First-principles data

## orthorhombic Zn5S2Se3 [Imm2], -1.2% uniaxial strain parallel to [010]
r²SCAN results
remark: without LO-TO splitting
highest-frequency Γ mode without LO–TO splitting: 330 cm⁻¹

## Mn3CoNi2 [Pmmm]
MEAM (force field) results
remark: not the ground state; without LO-TO splitting
highest-frequency Γ mode without LO–TO splitting: 261 cm⁻¹